{"compound": "diamond cubic Si", "space_group": "Fd-3m", "method": "r2SCAN", "energy relative to the lonsdaleite structure [meV/atom]": -12.82}